First-principles data

formula, symmetry, case, method, result
HfMn2O3, P-62c, -, r2SCAN, "DOS near E_F (about ±0.4 eV) 0.269 states/eV per atom; spin polarisation in the vicinity of the Fermi level -84.83 %; largest on-site spin moment 4.086 μ_B; E_mix (ref. HfO and MnO, both P-62m) -146.0 meV/atom"
Y4Rh3Au, P4/mmm, "Lu_Y (13-fold site), 1 of 16 replaced", r2SCAN, DOS near E_F (about ±0.4 eV) 0.524 states/eV per atom